DFT results

clean molybdenum (110) surface, tricarbonyl(cycloheptatriene)molybdenum adsorbed on a full inhibitor layer of butylphosphonic acid (bound by BuPO3H2 → PC4H10O3* + ½ H2; 5.9 per nm²), less one molecule per cell,, 1.54 nm² periodic slab, gas held at 10 Pa by transition-state theory on r²SCAN+rVV10 (remark: not checked against measurements; the reference layer relaxed to a lower form; with estimated vibrations) → log10(equilibrium coverage) of the molecularly adsorbed species at 250 °C, as a fraction of sites and with reactions neglected -9.3
amorphous SiO2 surface with an OH density of 4.1 nm⁻², (2,4-dimethylpentadienyl)(ethylcyclopentadienyl)ruthenium adsorbed on a full inhibitor layer of bis(dimethylamino)dimethylsilane (bound by SiMe2(NMe2)2 + H* → SiC4H12N* + C2H7N; 2.1 per nm²), less one molecule per cell,, 1.45 nm² periodic slab, gas held at 10 Pa by transition-state theory on rev-vdW-DF2//r²SCAN+rVV10 (remark: not checked against measurements; one patch of a glass that a learned potential made; the reference layer relaxed to a lower form; the slab has a lower form; with estimated vibrations) → log10(equilibrium coverage) of the molecularly adsorbed species at 250 °C, as a fraction of sites and with reactions neglected -8.1
amorphous Al2O3 surface with an OH density of 7.2 nm⁻², 1,3-dimethylimidazol-2-ylidene adsorbed, 1.11 nm² periodic slab, gas held at 10 Pa by transition-state theory on r²SCAN+rVV10 (remark: not checked against measurements; one patch of a glass that a learned potential made; the slab has a lower form) → log10(equilibrium coverage) of the molecularly adsorbed species at 250 °C, as a fraction of sites and with reactions neglected 0.0
clean tungsten (110) surface, HfCl4 adsorbed on a full inhibitor layer of butylphosphonic acid (bound by BuPO3H2 → PC4H10O3* + ½ H2; 5.4 per nm²), less one molecule per cell,, 1.48 nm² periodic slab, gas held at 10 Pa by transition-state theory on r²SCAN+rVV10 (remark: not checked against measurements; the adsorbed precursor has a lower state, perhaps behind a barrier; the reference layer relaxed to a lower form; with estimated vibrations) → log10(equilibrium coverage) of the molecularly adsorbed species at 250 °C, as a fraction of sites and with reactions neglected -8.4
bare Ru(0001), bis(cyclopentadienyl)dihydridomolybdenum adsorbed, 1.01 nm² cell, gas at 10 Pa by transition-state theory on optB88-vdW//r²SCAN+rVV10 (remark: not checked against measurements; crowded by its periodic images; the adsorbed molecule has a nearly broken bond) → log10(equilibrium coverage) of the molecularly adsorbed species at 250 °C, as a fraction of sites and with reactions neglected 0.0
bare TiN(100), methoxo(methyl)bis(methylcyclopentadienyl)hafnium adsorbed, 1.16 nm² cell, gas at 10 Pa by transition-state theory on rev-vdW-DF2//r²SCAN+rVV10 (remark: not checked against measurements) → log10(equilibrium coverage) of the molecularly adsorbed species at 250 °C, as a fraction of sites and with reactions neglected -7.1
bare Cu(111), RuO4 adsorbed on a full inhibitor layer of ethanol (bound by EtOH → C2H5O* + ½ H2; 4.7 per nm²), less one molecule per cell,, 1.48 nm² cell, gas at 10 Pa by transition-state theory on optB88-vdW//r²SCAN+rVV10 (remark: not checked against measurements; the inhibitors move aside, over an unknown barrier; with estimated vibrations) → log10(equilibrium coverage) of the molecularly adsorbed species at 250 °C, as a fraction of sites and with reactions neglected 0.0
amorphous HfO2 with 6.7 OH per nm², HfI4 adsorbed on a full inhibitor layer of aniline (bound by aniline + OH* → C6H6N* + H2O; 4.2 per nm²), 1.19 nm² cell, gas at 10 Pa by transition-state theory on ωB97M-V//r²SCAN+rVV10 (remark: not checked against measurements; one patch of a glass that a learned potential made; with estimated vibrations) → log10(equilibrium coverage) of the molecularly adsorbed species at 250 °C, as a fraction of sites and with reactions neglected -8.0